LaIr5 (P6/mmm), (10-10) surface, ending in Ir over 2 Ir and, on the other side, ending in LaIr over Ir by DFT (r2SCAN) -> mean surface energy 1.73 J/m², mean tensile surface stress averaged over directions 3.2 N/m
A15 Zr₃Sn (211) surface (Pm-3n), outermost layer Zr, subsurface ZrSn by DFT (r2SCAN) -> work function 3.61 eV
ZrV₀.₇₅Mn₀.₂₅P (Pnma), disordered solid solution by DFT (r2SCAN) -> volume 15.3 Å³ per atom
monoclinic LiErO₂, neutral O vacancy defect (VO), site 4e at 0.49 0.17 0.16, O-rich by DFT (r2SCAN) -> formation energy 7.06 eV
monoclinic Mn₂Sb₃Te (100) surface (Pm), outermost layer a half layer of Mn, subsurface Sb by DFT (r2SCAN) -> work function 4.61 eV
hexagonal Pr₃WO₆(BO₃) (P6₃), (10-10) face, outermost layer 2 O, subsurface O, from the bulk band edges by hybrid DFT (HSE06) (remark: 4f levels left out) -> ionization energy 8.31 eV
rhombohedral MgCN₂ (R-3m), substitutional O impurity at the N site (ON) by r2SCAN with HSE06 band edges -> unpaired electrons (charge +1) 0.00, unpaired electrons (charge 0) 1, unpaired electrons (charge -1) 0.00, unpaired electrons (charge -2) 1
hexagonal delafossite CuScO₂ (10-11) surface, outermost layer a half layer of Sc, subsurface O, from the bulk band edges by DFT (r2SCAN) -> ionization energy 3.42 eV